When a CdSnAsSb(010) slab in Cc, #9 (13.4 Å slab) is calculated with HSE06, the ionization energy is 5.09 eV.

When a Ga₃AlPAs₃(11-20) slab in P3m1, #156 (4.0 Å slab) is calculated with HSE06, the ionization energy is 6.10 eV.

We ran r2SCAN on the (010) surface of Ta2Se3 in P21/m (10.1 Å film) and found that its ionization energy is 4.64 eV.

When a Cd₄ZnTe₅(100) slab in I-4, #82 (5.1 Å slab) is calculated with PBEsol, the ionization energy is 5.36 eV.

When a Mg₂Sn₂GeO₈(100) slab in C2/m, #12 (5.0 Å slab) is calculated with HISS, the ionization energy is 8.93 eV.

We ran HISS on a (110) surface slab of MgF₂ (magnesium fluoride) (with a thickness of about 10 Å) and found that its ionization energy is 11.29 eV.

When a LaTlSeTe(11-20) slab in R3m, #160 (4.5 Å slab) is calculated with HSE12s+SOC, the ionization energy is 5.30 eV.

When the (010) surface of Al5P3As2 in Cm (3.9 Å film) is calculated with HSE06, the ionization energy is 6.37 eV.